Calculated properties

With r²SCAN, we obtain for CuIn5 (I4/mcm, No. 140) a unscreened plasma energy of free electrons of 6.40 eV, a least unscreened plasma energy over polarisations of 5.66 eV, a lowest plasmon of 11.58 eV, a plasmonic quality −ε1/ε2 at 633 nm of 1.7, a sunlight absorbed by an opaque piece of 15 % and a daylight through a 10 nm film of 14 %.

Calculations on Sc2TaCo3 (Cmmm) with r²SCAN yield an energy of formation of -0.3 eV per atom.

With r²SCAN, we obtain for Mn2Na2Se6V (C2/m, No. 12) a net moment of 0.8 μB per atom.

Calculations on Cl5K (Cm, No. 8) with r²SCAN+rVV10 yield a mean electron mass of 2.80 electron masses.

With r²SCAN+rVV10, we obtain for Cl18GdNb6 (R-3, No. 148) an energy of formation of -1.8 eV per atom.

Calculations on C14H14N2S3 (P-1, No. 2) with r²SCAN + spin-orbit coupling yield a valence spin splitting of 0.00 meV, a valence spin splitting coefficient α of 0.00 eV Å, a conduction spin splitting of 0.00 meV and a conduction spin splitting coefficient α of 0.00 eV Å.

With r²SCAN, we obtain for ordered LaIn0.5Al1.5 (Fmmm, No. 69) an electrons per atom (filled shells, La 5d) of 2.1, a band centre from the Fermi level (filled shells, La 5d) of -1.47 eV, an electrons per atom (filled shells, La 4f) of 0.1, a band centre from the Fermi level (filled shells, La 4f) of -1.29 eV, an electrons per atom (filled shells, In 5s) of 1.0 and a band centre from the Fermi level (filled shells, In 5s) of -6.04 eV.

Calculations on Al6LaNi4 (P-6m2, No. 187) with r²SCAN yield a states at the Fermi level of 0.49 per eV per atom.

With r²SCAN+rVV10, we obtain for Ba7OSb4 (C2/m, No. 12) an elastic constant (C46) of -1.6 GPa.

Calculations on čejkaite (C3Na4O11U) (Cc, No. 9) with HSE yield a calculated least direct gap of 4.25 eV, a calculated band gap with spin-orbit coupling of 4.02 eV and a calculated least direct gap with spin-orbit coupling of 4.02 eV.

With HSE, we obtain for CuF5K2 (P4/mmm, No. 123) a calculated band gap of 3.6 eV.

With r²SCAN+rVV10, we obtain for C16H18BrNO4 (P2_1, No. 4) a mean Bader basin volume (C) of 9.2 Å³, a mean Bader basin volume (H) of 6.3 Å³, a mean Bader basin volume (O) of 15.8 Å³, a mean Bader basin volume (N) of 6.8 Å³ and a mean Bader basin volume (Br) of 38.4 Å³.

With r²SCAN, we obtain for BaO8PtV2 (P-3, No. 147) a field gradient Vzz (Ba) of -4.18 ×10²¹ V/m², a field gradient's asymmetry (Ba) of 0.00, a quadrupole coupling size (Ba) of 23.8 MHz, a highest NQR line (Ba) of 11.9 MHz, a field gradient Vzz (V) of 1.01 ×10²¹ V/m² and a field gradient's asymmetry (V) of 0.00.

Calculations on Hf2N2Rh (I4/mmm, No. 139) with r²SCAN yield a states at the Fermi level of 0.26 per eV per atom.

Calculations on BiNaO6Sr3 (R-3c, No. 167) with r²SCAN yield a field gradient Vzz (O) of 8.46 ×10²¹ V/m², a field gradient's asymmetry (O) of 0.11, a quadrupole coupling size (O) of 5.23 MHz and a highest NQR line (O) of 1.57 MHz.

With r²SCAN, we obtain for Mg2Pd9Te (P4/mmm) a colour CIELAB (L*) of 83, a colour CIELAB (a*) of -3, a colour CIELAB (b*) of 2 and a colour CIELAB (C*) of 3.

With r²SCAN, we obtain for AsBiPd4 (P2_1/m, No. 11) a unscreened plasma energy of free electrons of 3.73 eV, a least unscreened plasma energy over polarisations of 3.51 eV, a lowest plasmon of 13.58 eV, a plasmonic quality −ε1/ε2 at 633 nm of 0.22, a sunlight absorbed by an opaque piece of 39 % and a daylight through a 10 nm film of 25 %.

Calculations on Ba2Pt3AgGa4 (P-4m2) with r²SCAN yield a bulk modulus of 85 GPa.

Calculations on BaTe8Zr4 (R-3m, No. 166) with r²SCAN+rVV10 (remark: metallic, and in good metals electrons carry most of the heat) yield an electronic thermal conductivity by Wiedemann Franz at 300 K (PBEsol) of 6.1 W/(m K), a bulk over shear modulus of 1.57, a longitudinal sound speed of 3.10 km/s, a transverse sound speed of 1.82 km/s, a mean sound speed of 2.02 km/s, a Debye temperature of 182 K and a minimum lattice thermal conductivity of 0.35 W/(m K).

Calculations on Ba2Sr3Zn4 (P2_1/c, No. 14) with r²SCAN yield a net moment of 0.0 μB per atom.

Calculations on In2Sn5 (Immm, No. 71) with r²SCAN yield a permittivity at 633 nm (ε1) of -37 and a permittivity at 633 nm (ε2) of 24.

With r²SCAN+rVV10, we obtain for La3Pd3Sb4 (I-43d, No. 220) a volume of 25 Å³ per atom.

With r²SCAN, we obtain for B6BrK3O10 (R3m, No. 160) a bulk over shear modulus of 1.56, a longitudinal sound speed of 6.34 km/s, a transverse sound speed of 3.73 km/s, a mean sound speed of 4.13 km/s, a Debye temperature of 522 K and a minimum lattice thermal conductivity of 1.4 W/(m K).

With r²SCAN+rVV10, we obtain for ordered AgTe0.5Se1.5 (Cc, No. 9) a states at Fermi level with spin-orbit coupling of 0.07 per eV per atom.

With r²SCAN, we obtain for L12 MnPt3 (Pm-3m) an elastic constant (C11) of 317 GPa, an elastic constant (C12) of 185 GPa and an elastic constant (C44) of 118 GPa.

With r²SCAN, we obtain for SrCuGe (Imm2) a plasma frequency of 3.03 eV, a rms Fermi velocity of 4.96 ×10⁵ m/s, a resistivity times mean free path of 30.1 ×10⁻¹⁶ Ω m², a lowest plasma frequency of 2.61 eV, a highest plasma frequency of 3.55 eV and a resistivity times mean free path along best axis of 18.4 ×10⁻¹⁶ Ω m².

Calculations on AlNb4Se4Te4 (F-43m, No. 216) with r²SCAN+rVV10 yield a bulk over shear modulus of 2.61, a longitudinal sound speed of 3.86 km/s, a transverse sound speed of 1.94 km/s, a mean sound speed of 2.18 km/s, a Debye temperature of 220 K and a minimum lattice thermal conductivity of 0.50 W/(m K).

Calculations on F8Mg2Pd (C2/m, No. 12) with HSE yield a calculated least direct gap of 4.16 eV and a calculated band gap with spin-orbit coupling of 4.12 eV.

With r²SCAN, we obtain for GeMg4Rh2Si (P-6m2, No. 187) a reflectance (450 nm) of 53 %, a reflectance (550 nm) of 57 %, a reflectance (633 nm) of 54 % and a reflectance (650 nm) of 53 %.

With r²SCAN+rVV10, we obtain for Ba4OSSe2 (Imma, No. 74) a mean Bader basin volume (Ba) of 27.7 Å³, a mean Bader basin volume (O) of 22.8 Å³, a mean Bader basin volume (Se) of 40.6 Å³ and a mean Bader basin volume (S) of 34.6 Å³.

With r²SCAN+U shifted to the HSE06 gap, we obtain for Bi2NiMnO6 (R3) a refractive index at 589 nm (across c) of 2.87 and a refractive index at 589 nm (along c) of 2.79.

With r²SCAN, we obtain for CaRh4Sn2Y (P-6m2, No. 187) a field gradient Vzz (Ca) of -2.82 ×10²¹ V/m², a field gradient's asymmetry (Ca) of 0.00, a quadrupole coupling size (Ca) of 2.79 MHz, a highest NQR line (Ca) of 0.597 MHz, a field gradient Vzz (Y) of -6.97 ×10²¹ V/m² and a field gradient's asymmetry (Y) of 0.00.